Computed values

Q: What does r2SCAN+U give for Li₃Al₂CrO₆ in C2/m, #12?
A: The formation energy from the elements is -2.8 eV/atom.

Q: What does r2SCAN give for HfRhCu in Cmcm?
A: The smallest copper–copper separation d_min is 2.52 Å, the nearest-neighbour Rh–Cu distance is 2.61 Å and the nearest-neighbour Hf–Rh distance is 2.70 Å.

Task: estimate the r2SCAN+U shifted to the HSE06 gap result for SrCr(PO₄)₂ in C2/m, #12.
Answer: zero-frequency electronic refractive index 2.00, electronic contribution to the dielectric constant 3.99, refractive index at 589 nm 2.01, long-wavelength birefringence 0.440, double refraction for 589 nm light 0.391 and photon energy at which the direct absorption coefficient reaches 1 μm⁻¹ 1.91 eV

Task: estimate the r2SCAN result for RbTlGa₂F₈ in I4̄, #82.
Answer: calculated smallest valence-to-conduction band separation at the same k-point 5.52 eV and calculated band gap including spin-orbit coupling 5.29 eV

Task: estimate the r2SCAN result for Li₃U₂HfS₆ in C2/m, #12.
Answer: abs(m_spin) on U (SOC) 2.23 μ_B

Q: What does r2SCAN+U give for CaGeVO5 in C2/c (remark: elastically unstable)?
A: The mass per unit volume is 4.28 g/cm^3.

Task: estimate the r2SCAN result for La₂CoGa₂ in C2/m, #12.
Answer: orbital-resolved DOS at EF for La 5d (eV⁻¹ per La atom) 0.66, orbital-resolved DOS at EF for La 4f (eV⁻¹ per La atom) 0.088, orbital-resolved DOS at EF for Co 3d (eV⁻¹ per Co atom) 0.53, orbital-resolved DOS at EF for Ga 4s (eV⁻¹ per Ga atom) 0.026 and orbital-resolved DOS at EF for Ga 4p (eV⁻¹ per Ga atom) 0.35

Task: estimate the r2SCAN result for Rb4Pb9 in P21/m.
Answer: energy offset between the first and second valence bands 0.24 eV

Task: estimate the r2SCAN result for ZnAuO₂ in R3̄m, #166.
Answer: abs. cross section per particle volume (small sphere in water, 400–700 nm) 30 μm²/μm³ and abs. cross section per particle volume (small sphere in water, 700–1350 nm) 18 μm²/μm³

Q: What does r2SCAN give for Sc₂Pt₅Au in Pbam, #55?
A: The orbital-resolved DOS at EF for Sc 3d (eV⁻¹ per Sc atom) is 0.15, the orbital-resolved DOS at EF for Pt 5d (eV⁻¹ per Pt atom) is 0.45 and the orbital-resolved DOS at EF for Au 5d (eV⁻¹ per Au atom) is 0.15.

Q: What does r2SCAN give for Pt₅Sb in Cmmm, #65?
A: The calculated band gap is 0.0 eV.

Task: estimate the r2SCAN result for ScTi₂InC in P4/mmm, #123.
Answer: formation energy from the elements -0.7 eV/atom

Task: estimate the r2SCAN+rVV10 result for Ba₂SiSe₄ in P2₁/m, #11.
Answer: effective mass of electrons 0.70 m_0

Q: What does r2SCAN give for AgAuSn₆ in R3̄, #148?
A: The reflectance at a wavelength of 450 nm is 81 %, the reflectance at a wavelength of 550 nm is 80 %, the reflectance at a wavelength of 633 nm is 81 % and the reflectance at a wavelength of 650 nm is 82 %.

Q: What does r2SCAN+rVV10 give for BeGeCl₄ in Cmcm, #63?
A: The hole density-of-states effective mass is 8.3 m_0, the effective DOS Nv (T = 300 K) is 6e+20 cm^-3 and the energy offset between the first and second valence bands is 0.00 eV.

Task: estimate the r2SCAN result for KTh₂(PO₄)₃ in C2/c, #15.
Answer: second-order elastic constant C46 1.9 GPa

Q: What does r2SCAN give for Li₂MgPd₂ZnGa₂ in P4̄m2, #115?
A: The highest nuclear quadrupole resonance frequency of zinc is 0.596 MHz.

Q: What does r2SCAN+U give for Li₂VBr₄ in Cmmm, #65?
A: The mean combined spin moment of each V atom and the polarization it induces is 3 μ_B.

Task: estimate the r2SCAN result for NbNi9Ge2 in P4/mmm.
Answer: reflectance at a wavelength of 450 nm 57 %, reflectance at a wavelength of 550 nm 61 %, reflectance at a wavelength of 633 nm 64 % and reflectance at a wavelength of 650 nm 65 %

Q: What does r2SCAN give for Rb6SnF12 in R-3?
A: The product of resistivity and electron mean free path along the least favourable axis is 350 ×10⁻¹⁶ Ω m² and the current spin polarisation P is -100 %.

Task: estimate the r2SCAN+rVV10 result for Fr2TlYCl6 in Fm-3m.
Answer: atomic volume 36 Å3/atom

Q: What does HSE06 give for HfNi2Sn2 in P4/nmm?
A: The calculated band gap is 0.0 eV.

Task: estimate the r2SCAN result for cubic Pr₂O₃.
Answer: Pugh ratio (K/G) 2.58, P-wave velocity VP 5.63 km/s, transverse wave speed cT 2.85 km/s, average elastic wave velocity vm 3.19 km/s, Debye characteristic temperature 364 K and κph,min 0.92 W/m-K

Task: estimate the r2SCAN result for Pd₄Au₅Zn in P4/mmm, #123.
Answer: formation energy from the elements -0.1 eV/atom